DFT results

HfZr2TiS8 [I-42m] | PBEsol | lowest Γ-point phonon frequency excluding acoustic modes (imaginary reported as negative) -35.96 1/cm